First-principles data

formula, space group, system, method, remark, result
"hydroxylated α-cristobalite SiO2(101) (single silanols, 4.9 OH/nm²)", -, "band of the Hf-O stretch of OH bonded to Hf (mixed with the bend of OH bonded to Hf; the 2nd highest in wavenumber of 3 such; one mode per cell) at the reacting site before the step Hf-O-H* + SiCl4 → Hf-O-SiCl3* + HCl (earlier: HfCl4 binds at O-H and loses Cl as HCl, then H2O replaces the grafted group's Cl with OH, releasing HCl (three times)), 1.6 nm² surface cell", GGA-PBEsol, -, mean length of the stretching bonds 1.989 Å
the gas-phase ion-pair formation e⁻ + (COF)2 → CFCFO⁺ + O⁻ + e⁻, -, parent molecule: oxalyl fluoride, r2SCAN-D4//ωB97X-D3(BJ), not checked against measurements, thermochemical threshold energy at 0 K 16.37 eV
B4 zinc monoxide, -, "substitutional Cu impurity at the Zn site complexed with a Zn monovacancy, lowest-energy configuration for each charge state", DD-r2SCAN, not checked against measurements, "relaxation volume (charge -1, Fermi level at the valence band top) -0.2 Å³; relaxation volume (charge -1, Fermi level at the conduction band bottom) -2.7 Å³; slope of the formation energy with tensile biaxial strain in the (001) plane (charge -1, Fermi level at the valence band top) 1 meV/%; slope of the formation energy with tensile strain under uniaxial stress along [100] (charge -1, Fermi level at the valence band top, minimum over orientations) -6 meV/%; slope of the formation energy with tensile strain under uniaxial stress along [100] (charge -1, Fermi level at the valence band top, maximum over orientations) 13 meV/%"
single Hf atom on free-standing monolayer 1H-MoSe2 with a single Mo vacancy, -, -, RPBE on r2SCAN+rVV10 geometries, not checked against measurements; a trap on the path costs more to leave; leaving the opening costs more, barrier to pass through the sheet from where it lands 0.13 eV
"Mo-terminated A15 Mo3Si(110) with a flat, clean surface", -, "cut with its top layer 0.86 Å above the next (Mo) layer, termination variant 1, primitive surface cell", LAK + Boltzmann transport, the same calculation in r2SCAN missed its lab check on pure metals, "diffuseness 1 - p of electron scattering (share of drift momentum lost, 0 if specular) 0.312; added resistivity times thickness per surface of a thick film (averaged over current directions) 5.27 μΩ cm nm; added resistivity times thickness per surface of a thick film (current along [001]) 2.13 μΩ cm nm; added resistivity times thickness per surface of a thick film (current along [1-10]) 8.42 μΩ cm nm; diffuseness 1 - p of electron scattering (share of drift momentum lost, 0 if specular) (before relaxation) 0.345; added resistivity times thickness per surface of a thick film (if it were fully diffuse) 16.91 μΩ cm nm"
wurtzite-type GaN with scandium substituted on 33.3% of the cation sites, -, "(0001) film, +3% biaxial strain, one Ga32Sc16N48 SQS", r2SCAN+rVV10, -, effective coordination number of Ga 4.0; mean bond length of Ga 1.981 Å; effective coordination number of Sc 4.0; mean bond length of Sc 2.107 Å; effective coordination number of N 3.9; mean bond length of N 2.014 Å
conversion of adsorbed MoO(OH)Cl2 and adsorbed hydrogen into adsorbed MoOCl2 and adsorbed H2O on Mo(111), -, -, RPBE//rev-vdW-DF2, this method puts whole depositions too far uphill, reaction energy (each species adsorbed separately) 0.58 eV
surface reaction OSiO_ads → SiO_ads + O_ads on single-crystal Ir(211), -, -, RPBE//rev-vdW-DF2, not checked against measurements, reaction energy (each species adsorbed separately) -0.26 eV
"near-interface V_N, Si3N4 on the polar faces of GaN", -, "6.0 Å into the GaN from interface 2, the N face, (000-1), of GaN against Si3N4, total charge +1, reaction: the N vacancy + H2 → 2 H on its cations", r2SCAN + harmonic transition-state theory, one path at one site in one model; the H2 is bound to the site; a doubtful saddle; no saddle lies above both ends; only H's modes are counted; no tunnelling; not checked against measurements, "kinetic isotope effect on the reverse rate, hydrogen over deuterium (at 125 °C) 0.7; kinetic isotope effect on the reverse rate, hydrogen over deuterium (at 400 °C) 0.8"
amorphous Na2Si2O5, -, "reaction Na-O + H2O → Na-OH + H-O of one molecule with one Na-O bond, at one 2.23 Å bond picked as typical, with the attacked Na bonded to 5 O, and the leaving O to 1 Si and 3 Na at angles of 97°, 97° and 134° to the bond", rev-vdW-DF2 on r2SCAN+rVV10 geometries, not checked against measurements; a learned potential made the glass; other bonds change too; the search is unsure in glasses with a metal, energy of the molecule beside the bond before it reacts (relative to the free gas and the empty glass) -0.82 eV
bare rutile SnO2(110), -, "ordered monolayer of the thiol C4H10S (R-SH → RS* + H*, R = butyl, H* on a surface anion), surface density 4.66 molecules per nm², 2 in each cell", r2SCAN+rVV10 on rev-vdW-DF2 geometries, "this kind of calculation missed its lab check; sensitive to the slab's thickness; such changes were mostly too negative; the slab's gap closes, so charge may pass between its sides", "change in work function on coating (the step in the vacuum level, with no band bending) -2.42 eV"
anatase-type TiO2 with Ti-site co-doping by 2 Al and 2 Sb per 8 formula units, -, "most stable of the configurations tested, unstressed C2/m structure", r2SCAN+rVV10, not checked against measurements, share of O in the valence band edge 0.97; share of Ti in the conduction band edge 0.98
platinum adatom on graphene, -, -, r2SCAN+rVV10, this method missed its lab check on metal adatoms, adsorption energy from the free atom (negative if bound) -1.741 eV
bare NiAl (110) substrate, -, "surface Ni atom (bonded to 6 Al and 4 Ni, and to C of the adsorbate; 0.1 Å below the adsorbate-free surface's top heavy atom; one of 2 alike) beside reacted GaMe3 (split into C2H6Ga (on Ni) and CH3 (on Al and Ni)), 1.08 nm⁻² coverage", r2SCAN on r2SCAN+rVV10 geometries, other products may be lower, "Bader charge of Ni (ground state) -1.30 e; Bader charge of Ni (with the core hole, counting its charge) -0.53 e"
"RuCp2 adsorbed on hydroxylated bixbyite Y2O3(111), with 3.1 bridging OH per nm²", -, "molecular adsorbate, areal density 0.52 nm⁻²", ωB97M-V//r2SCAN+rVV10, not checked against measurements, adsorption energy (negative if bound) -0.99 eV
tetragonal germanium oxide, -, "interstitial N, in the lowest-energy configuration along its migration path", r²SCAN, not checked against measurements, "relaxation volume (charge +1, Fermi level at the valence band top) 12.1 Å³; relaxation volume (charge +1, Fermi level at the conduction band bottom) 20.3 Å³"
Σ99 [1-10](771) symmetrical tilt boundary of an FCC Au bicrystal, -, -, GGA-PBEsol, the same calculation in r2SCAN missed its lab check; a lower structure may exist; may depend on the cell's size, grain boundary energy 0.359 J/m²
pristine Cu(111), -, "reaction C2H3O2* → C2H3O* + O* at a full inhibitor layer of acetic acid (bound by AcOH → C2H3O2* + ½ H2; 6.7 per nm²), surface cell area 1.48 nm²", r2SCAN+rVV10, -, C-O distance at the transition state (a bond that the reaction breaks) 2.02 Å; lower bound on the transition state's imaginary frequency 293 cm-1
"breaking of the boron–oxygen bond of B(OH)F–OSi(OH)3, a molecular model of borosilicate glass, by the F⁻ anion in water", -, "with 3 extra explicit water molecules and 1 M etchant, via an associative route", ωB97M-V/SMD//B3LYP-D4, "this method missed its lab check; the change with temperature is unreliable; rough, as its top isn't a saddle", "Gibbs energy barrier at 80 °C (largest rise from the reactants or any minimum reached first) 97.1 kJ/mol; log10 of the Eyring rate per bond in s⁻¹ (80 °C, 1 mol/L of etchant) -1.5"
amorphous Si3N4 with 4.3 NH2 and 4.3 NH per nm², -, "full inhibitor layer of butanethiol (bound by BuSH + NH2* → C4H9S* + NH3), 1.16 nm² cell, 2.6 molecules per nm²", r2SCAN+rVV10, one patch of a glass that a learned potential made; the slab has a lower form; this layer may not form, highest occupied level of the slab (relative to vacuum) -5.03 eV; lowest unoccupied level of the slab (relative to vacuum) -0.93 eV
gas-phase dissociative ionization e⁻ + Si(NMe2)3(OiPr) → Si(NMe2)2(OiPr)⁺ + NMe2 + 2 e⁻, -, -, r2SCAN-D4//ωB97X-D3(BJ), not checked against measurements, thermochemical threshold energy at 0 K 9.17 eV
monoclinic HfO2, P21/c, "interstitial N, net spin 1 μB at charge +2 and 0 μB at charge +1", HSE, such values missed their lab check, "relaxation energy (charge +2, from the geometry of charge +1) 1.81 eV; Huang Rhys factor (charge +2, from the geometry of charge +1) 54; effective phonon energy (charge +2, along the +2/+1 configuration coordinate) 30 meV; relaxation energy (charge +1, from the geometry of charge +2) 2.07 eV; Huang Rhys factor (charge +1, from the geometry of charge +2) 40; effective phonon energy (charge +1, along the +2/+1 configuration coordinate) 48 meV"
gaseous BCl2(NMe3), -, name: dichloro(trimethylamine)boron, CCSD(T)//ωB97X-D3(BJ), not checked against measurements, vertical ionization energy 6.33 eV; adiabatic ionization energy 5.16 eV; adiabatic electron affinity (the anion is in loosely held pieces) 0.13 eV; anion vertical detachment energy (the anion is in loosely held pieces) 2.38 eV
"HfO2:Y (Pca2₁, 6.25% cation-site substitution, 1.56% of O sites vacant for charge balance)", -, "(111) film, -1% biaxial strain, Hf30Y2O63 SQS cell, single domain, axis 1 = long axis, axis 3 ∥ P (fluorite reference)", r²SCAN, not checked against measurements, elastic constant C44 92 GPa; elastic constant C55 86 GPa; elastic constant C66 126 GPa
"near-interfacial V_O in an amorphous HfO2/In3GaZn2O8 bilayer, both layers amorphous", -, "0.1 Å into the amorphous HfO2 from interface 1, total charge +1, reaction: H in the O vacancy → the vacancy + H on a nearby anion", r2SCAN + harmonic transition-state theory, one path at one site in one model; only H's modes are counted; no tunnelling; not checked against measurements, "kinetic isotope effect on the forward rate, hydrogen over deuterium (at 125 °C) 1.9; kinetic isotope effect on the forward rate, hydrogen over deuterium (at 400 °C) 1.6"
cubic cobalt monosilicide (CoSi), P2_13, "single Co self-diffusion hop by the vacancy mechanism, jump vector (0.21, -0.29, 0.5) in fractional coordinates, jump length 2.7 Å", GGA-PBEsol, not checked against measurements, energy barrier 3.28 eV
"TiN(111), with a full layer of O in the places of the next N, and H on one O in three", -, "inhibitor layer of bis(dimethylamino)dimethylsilane (bound by SiMe2(NMe2)2 + H* → SiC4H12N* + C2H7N), 1.62 nm² cell", optB88-vdW//r2SCAN+rVV10, r2SCAN+rVV10 missed its lab check on layers' densities and losses; sensitive to the site; some protons have moved; this layer may not form, saturation coverage (until sites run out or further molecules gain over 1.3 eV less than the first) 1.8 molecules per nm²
an isolated pair of neutral Se and Bi atoms, -, "lowest electronic state found, relative to the separate atoms", scalar-relativistic Hartree-Fock, not checked against measurements, interaction energy (0.8 Å apart) 651.9 eV; interaction energy (0.9 Å apart) 403.4 eV; interaction energy (1 Å apart) 254.1 eV
reaction [Zn(H2O)6]²⁺ + C7H6N2 ⇌ [Zn(C7H6N2)(H2O)5]²⁺ + H2O in aqueous solution, -, "ligand, in any protonation state: benzimidazole", LC-ωPBE-D3(BJ)/SMD//B3LYP-D4 with no outer waters, the same calculation in ωB97M-V/SMD missed its lab check; the method's mean absolute error on like measurements is 8.8 log units, log10 of the binding constant at 25 °C 3.5
an isolated pair of neutral H and Ta atoms, -, "lowest electronic state found, relative to the separate atoms", scalar-relativistic MP2, not checked against measurements, interaction energy (0.3 Å apart) 491.1 eV; interaction energy (0.35 Å apart) 336.1 eV; interaction energy (0.4 Å apart) 238.2 eV
SrHfO3-based perovskite alloy with 1 Sc on the Hf sublattice and 1 F on the O sublattice per 8 formula units, -, "most favorable arrangement found, P1 symmetry, no external stress", r2SCAN+rVV10, not checked against measurements, effective coordination number of Hf 6; largest displacement of Hf from its ideal site 0.12 Å; mean bond length of Sc 2.083 Å; shortest bond of Sc 2.021 Å; effective coordination number of Sc 5.9; largest displacement of Sc from its ideal site 0.09 Å
gas-phase dissociative ionization e⁻ + InH2(NMe2) → InH2 + NMe2⁺ + 2 e⁻, -, -, B2GP-PLYP-D3(BJ)//ωB97X-D3(BJ), "not checked against measurements; a ground state's spin is unsure; the ion is taken intact, though it has a lower isomer", thermochemical threshold energy at 0 K 11.59 eV